DFT results

compound, space group, theory, remark, alloy formation enthalpy from the P4/mmm parent compounds Sr3LaIn4 and Ba3LaIn4 [meV/atom]
Ba5SrLa2In8, I4/mmm, WC, doubtful: it includes the strain energy of another functional's geometry, -4.308